Simulation summary

formula & symmetry & case & functional & remark & result \\
\hline
Fr$_{5}$HBr$_{4}$ & I4/m, no. 87 & - & r2SCAN & - & direction-averaged optical dielectric constant 2.611; direction-averaged n(0) 1.616; extraordinary minus ordinary refractive index -0.003 \\
Rb$_{2}$HfBr$_{6}$ & I4/m, no. 87 & - & LDA & without LO-TO splitting & highest phonon wavenumber at q = 0 (without LO–TO splitting) 216 cm^-1 \\
Mn$_{6}$N & P$\bar{3}$1m, no. 162 & biaxially strained by -0.8% in the (0001) plane & SevenNet-l3i5 (machine-learned potential) & without LO-TO splitting & highest phonon wavenumber at q = 0 (without LO–TO splitting) 761 cm^-1 \\
Ga6Se5S & P3m1 & at 3 GPa & LDA & - & average volume per atom 21.5 Å³/atom \\